First-principles data

## BaLa₂O₆Ti (R32, no. 155), external pressure of 2 GPa
r²SCAN0 results
calculated band gap: 4.5 eV